Rb<sub>3</sub>HgZn<sub>2</sub>F<sub>9</sub> (P-3m1, #164) | r2SCAN | field gradient Vzz (Hg): -3.74 ×10²¹ V/m² | field gradient's asymmetry (Hg): 0.00 | quadrupole coupling size (Hg): 35.0 MHz | highest NQR line (Hg): 17.5 MHz
YAuSi (P-6m2) | r2SCAN | field gradient Vzz (Si): -0.29 ×10²¹ V/m²
HgCrCl<sub>3</sub> (R-3, #148) | r2SCAN+U+rVV10 | field gradient Vzz (Hg): 4.25 ×10²¹ V/m² | field gradient's asymmetry (Hg): 0.00 | quadrupole coupling size (Hg): 39.8 MHz | highest NQR line (Hg): 19.9 MHz
α-SnO (P4/nmm) | r2SCAN+rVV10 | field gradient Vzz (O): 0.16 ×10²¹ V/m²
Pd3Au2Bi (P-3m1) | r2SCAN | field gradient Vzz (Au): -0.71 ×10²¹ V/m² | field gradient's asymmetry (Au): 0.00 | quadrupole coupling size (Au): 9.37 MHz | highest NQR line (Au): 4.69 MHz
La<sub>2</sub>Pt<sub>4</sub>AuGe<sub>3</sub> (P-4m2, #115) | r2SCAN | field gradient Vzz (Au): 11.3 ×10²¹ V/m² | field gradient's asymmetry (Au): 0.00
SrHgSn (P6<sub>3</sub>mc, #186) | r2SCAN | field gradient Vzz (Hg): 24.9 ×10²¹ V/m² | field gradient's asymmetry (Hg): 0.00
AuRuF<sub>6</sub> (C2/m, #12) | r2SCAN+rVV10 | field gradient Vzz (Au): -6.64 ×10²¹ V/m² | field gradient's asymmetry (Au): 0.41 | quadrupole coupling size (Au): 87.8 MHz | highest NQR line (Au): 45.1 MHz
FrIrTeO6 (Imma) | r2SCAN | field gradient Vzz (Ir): -30.9 ×10²¹ V/m² | field gradient's asymmetry (Ir): 0.43 | quadrupole coupling size (Ir): 609 MHz | highest NQR line (Ir): 314 MHz
Ac<sub>2</sub>HgO<sub>4</sub> (C2/m, #12) | r2SCAN | field gradient Vzz (Hg): -72.2 ×10²¹ V/m² | field gradient's asymmetry (Hg): 0.07 | quadrupole coupling size (Hg): 676 MHz | highest NQR line (Hg): 338 MHz
La<sub>2</sub>AuZnGe<sub>2</sub> (Pmm2, #25) | r2SCAN | field gradient Vzz (Au): 35.5 ×10²¹ V/m² | field gradient's asymmetry (Au): 0.09 | quadrupole coupling size (Au): 470 MHz | highest NQR line (Au): 235 MHz
Hg<sub>3</sub>RuO<sub>2</sub>F<sub>6</sub> (P-3m1, #164) | r2SCAN+rVV10 | field gradient Vzz (Hg): -49.6 ×10²¹ V/m² | field gradient's asymmetry (Hg): 0.14 | quadrupole coupling size (Hg): 464 MHz | highest NQR line (Hg): 233 MHz